Within PBE against the same mixture, Si2CN4 in Aea2 (compare: mixture) is found to have a formation energy from competing phases (GGA-PBE) of 79 meV/atom.

Within PBE against the same mixture, Ru3ThSi2 in P6/mmm (compare: mixture) is found to have a formation energy from competing phases (GGA-PBE) of 46 meV/atom.

Sr3MgV2O9 in P-3m1 (compare: mixture) was studied in PBE against the same mixture, where its formation energy from competing phases (GGA-PBE) equals 120 meV/atom.

Within PBE against the same mixture, BaLa2MgO5 in I4/mcm (compare: mixture) is found to have a formation energy from competing phases (GGA-PBE) of 41 meV/atom.

Re2LuBC in Cmcm (compare: mixture) was studied in PBE against the same mixture, where its formation energy from competing phases (GGA-PBE) equals 9 meV/atom.

Within PBE against the same mixture, CrOBr in Pmmn (compare: mixture) is found to have a formation energy from competing phases (GGA-PBE) of 60 meV/atom.